When MgV2S2O4 [C2/m] is calculated with PET-OMAD-S (machine-learned potential), the bulk modulus is 27 GPa.

We ran PET-OMAD-S (machine-learned potential) on Cu2GeS2Se [Imm2] and found that its bulk modulus is 77 GPa.

When ordered Al0.6In0.4P0.8Sb0.2 [P1] is calculated with HISS, the bulk modulus is 80 GPa.

When La6Zn3Cd [Amm2] is calculated with PBEsol, the bulk modulus is 32 GPa.